crystal	symmetry	case	functional	remark	binding energy (energy released on pairing) for Fermi level at the host's own trapped hole's level [eV]
o-hafnium oxide	Pca2_1	Al replacing Hf neighboring Si replacing Hf	HSE06 hybrid DFT	the host may rearrange around Al_Hf–Si_Hf(+2); the host may rearrange around Al_Hf(+1)	0.72